Simulation summary

GW (G0W0 from PBE) gives Sn2GeSiO8 in Cmmm (+1.2% uniaxial strain along [001]) a calculated energy band gap of 3.09 eV.

r2SCAN gives LiVNBr in P-6m2 a calculated energy band gap of 0.00 eV.

HSE06@PBE predicts that LiNbO3 in R3m has a calculated energy band gap of 4.57 eV. Measurements on LiNbO3 (trigonal, R3c) find a band gap of 4.2 eV (single crystal).

HSE06@PBE predicts that cotunnite-type SrH2 in Pnma has a calculated energy band gap of 4.11 eV.

HSE03 predicts that Bi2As2Se3Te3 in Cm (on the lattice of Bi2Sb2Se3Te3) (remark: doubtful: the step to a band edge, which was taken from another method's bands, may not hold here) has a calculated energy band gap of 0.00 eV.

LDA gives ScGe2SbSe5 in P3m1 a calculated energy band gap of 0.59 eV.

r2SCAN gives Pb2ZrTiO6 (PZT 50/50) in P4/mmm (started as Cmmm) a calculated energy band gap of 2.67 eV.

PBEsol gives Ir2PtPdSi4 in Pm (+1.6% biaxial strain in the (001) plane, other dimensions held) a calculated energy band gap of 0.00 eV.

PBE predicts that Pd3Fe in P4/mmm (remark: not the ground state) has a calculated energy band gap of 0.00 eV. Experiment gives Pd3Fe (Pm-3m) a band gap of 0 eV (a metal, no gap).

PBE gives MoIrSi in F-43m (on the lattice of MoCoSi) a calculated energy band gap of 0.00 eV.

PW91 predicts that Cu2Co3Ni3 in P-4m2 has a calculated energy band gap of 0.00 eV.

RPBE predicts that Rh2NiCu2Al5 in C2/m has a calculated energy band gap of 0.00 eV.